Formula, Symmetry, System, Functional, Theoretical band gap [eV]
CaAgAs, No. 186, on the lattice of CaAgSb, HSE06 hybrid DFT, 0.26
LaSc3S4, No. 221, -1.5% biaxial strain in the (001) plane, HSE06 hybrid DFT, 0.00
Ru2CuPtO8, No. 71, -0.5% biaxial strain in the (100) plane, r2SCAN meta-GGA, 0.00
Cs2ZnCl5, No. 123, -, DFT (PBEsol), 0.00
pseudobrookite-type Al2TiO5, -, -, TASK, 3.83
Ba3SrAg4P2As2, Cm, -, HSE06 hybrid DFT, 0.76
Ti3AlN, No. 127, on the lattice of Ti3GaN, HSE06 hybrid DFT, 0.00
WZnAl2, No. 119, +1% biaxial strain in the (001) plane, SOGGA, 0.00